C₁₄H₂₀N₂O₂ (No. 14) / r2SCAN+rVV10 / electron effective mass m* parallel to the reciprocal axis a* 3.2 m_e / effective mass of electrons along the crystallographic c axis 21 m_e / electron mass parallel to the b-axis 29 m_e
TlBaUBr6 (P-31c) / r2SCAN+U / electron effective mass in the ab plane 2.8 m_e / effective mass of electrons along the crystallographic c axis 2.7 m_e
Rb₃CeSc₂S₆ (No. 12) / r2SCAN+rVV10 / electron mass parallel to the b-axis 0.74 m_e / CB effective mass me* at 12° from the a* direction 0.78 m_e / me* at 12° from c 0.96 m_e
BaNi(SeO₃)₂ (No. 15) / r2SCAN+U / electron effective mass at 3° from the a axis 2.8 m_e / electron mass parallel to the b-axis 5.6 m_e
Pr₂CoTiO₆ (No. 14) / r2SCAN+U / electron mass parallel to the b-axis 2.1 m_e / electron effective mass along a direction 3° from the reciprocal axis c* 7.4 m_e / electron effective mass at 3° from the a axis 19 m_e
NaSbSe₂ (No. 15) / r2SCAN+rVV10 / electron effective mass at 4° from the a axis 0.17 m_e / electron mass parallel to the b-axis 0.20 m_e / electron effective mass along a direction 4° from the reciprocal axis c* 4.4 m_e
YN (No. 194) / r2SCAN meta-GGA / electron effective mass in the ab plane 0.59 m_e / effective mass of electrons along the crystallographic c axis 0.22 m_e
C₇H₇BrSe (No. 33) / r2SCAN+rVV10 / electron effective mass along the a axis 2.3 m_e / electron mass parallel to the b-axis 3.1 m_e / effective mass of electrons along the crystallographic c axis 14 m_e